First-principles data

* ScMg2Rh (001) in I4/mmm, 2 Mg termination above Mg: r²SCAN workfunction 3.3 eV
* HfTiCu2Si4 (001) in P4mm, 2 Cu termination above Si and Hf: r²SCAN workfunction 4.8 eV
* Ca13Al14 (001) in C2/m, Al termination above CaAl2: r²SCAN workfunction 3.3 eV
* ZrTiAs (101) in I4/mmm, a half-occupied layer of Zr termination above As: r²SCAN workfunction 3.7 eV
* Sr2CoOsO6 in I4/m, (101) surface, ending in Co over O: r²SCAN workfunction 3.7 eV
* YMg2Co in P-1, (010) surface, ending in Mg over MgCo: r²SCAN workfunction 3.8 eV
* Zr2Ni2In (100) in P4/mbm, Zr termination above Ni: r²SCAN workfunction 3.7 eV
* manganese metal (110) in P4132, a half-occupied layer of Mn termination above Mn: r²SCAN workfunction 3.9 eV; vs experiment: Mn (I-43m): work function 3.83 eV (average of many determinations)
* Cu2As (001) in P4/nmm, Cu termination above As: r²SCAN workfunction 4.9 eV
* Sr10Al4Si6O (011) in Immm, a half-occupied layer of SrO termination above Si: r²SCAN workfunction 2.9 eV
* PrAsSe (111) in P4/nmm, Pr termination above Se: r²SCAN workfunction 4.1 eV
* Mg6GaGe2 (011) in Immm, Mg termination above Ge, Mg, Mg and Ga: r²SCAN workfunction 4.1 eV
* CrSn3Se6 (0001) in R3, Sn termination above 3 Se: r²SCAN+rVV10 workfunction 5.1 eV
* Sr4Fe3RuO12 (100) in P4/mmm, a half-occupied layer of O termination above Sr2Fe2O2: r²SCAN workfunction 5.2 eV
* Y3CoSi3 (010) in C2/m, Y3CoSi3 termination above Y3CoSi3: r²SCAN workfunction 3.6 eV
* La5Cu5O13 in P4/m, (210) surface, ending in CuO over O and La2CuO: r²SCAN workfunction 4.8 eV
* C12A7 electride (Ca6Al7O16), (110) facet, O termination above CaAlO, CaO, a half-occupied layer of O and Al: r²SCAN workfunction 2.9 eV; vs experiment: Ca6Al7O16 (C12A7 electride, I-43d): work function 2.4 eV
* CoRhAs in Pnma, (100) surface, ending in Rh over Co: r²SCAN workfunction 4.5 eV
* La4PtAu3 (001) in Pmm2, La termination above Au: r²SCAN workfunction 2.7 eV
* LiSmGe in P-62m, (11-21) surface, ending in half a plane of Li over Ge: r²SCAN workfunction 3.1 eV
* TiPt5Ga (001) in P4/mmm, 2 Pt termination above TiPt: r²SCAN workfunction 5.0 eV
* TbNi2B2C in I4/mmm, (112) surface, ending in B over TbNi2C: r²SCAN workfunction 4.0 eV
* NdAuAl in Pnma, (101) surface, ending in Nd over NdAu: r²SCAN workfunction 2.8 eV
* Ca2AuZn in Amm2, (011) surface, ending in half a plane of Ca over Ca and Au: r²SCAN workfunction 2.8 eV
* niobium monosulfide (10-10) in P-6m2, Nb termination above S: r²SCAN workfunction 4.1 eV
* ZnNi2O4 (110) in I41/a, Zn termination above O: r²SCAN workfunction 4.5 eV
* CaLaPdZn in Amm2, (011) surface, ending in half a plane of Ca over Pd: r²SCAN workfunction 3.1 eV
* La3Ga5TaO14 (10-11) in P321, a half-occupied layer of O termination above La: r²SCAN workfunction 3.9 eV
* CaNiZnSi2 (101) in I-4m2, Zn termination above Si: r²SCAN workfunction 4.5 eV
* Ni3Sn (010) in Pmmn, a half-occupied layer of Ni termination above NiSn: r²SCAN workfunction 4.3 eV
* Mg5Rh (20-1) in C2/m, Mg termination above Mg and Mg: r²SCAN workfunction 3.6 eV
* RhSn4 (10-10) in P3121, Sn termination above Sn and RhSn2: r²SCAN workfunction 4.3 eV